Calculated properties

(111) face of bare aluminum, ordered monolayer of the phosphonic acid C18H39O3P (R-PO(OH)2 → RPO3H* + ½ H2, R = octadecyl), 3.63 molecules per nm², 1 per cell by optB88-vdW on rev-vdW-DF2 geometries (remark: not checked against measurements; a thicker slab binds a little more weakly) → ΔE_rxn per molecule (vs uncoated surface + gas, negative if favourable) -4.75 eV
bare wurtzite ZnO(10-10), ordered monolayer of the thiol C6H5F9S (R-SH → RS* + H*, R = 1H,1H,2H,2H-perfluorohexyl, H* on a surface anion), 1.99 molecules per nm², 1 per cell by r²SCAN+rVV10 on rev-vdW-DF2 geometries (remark: not checked against measurements) → ΔE_rxn per molecule (vs uncoated surface + gas, negative if favourable) -2.75 eV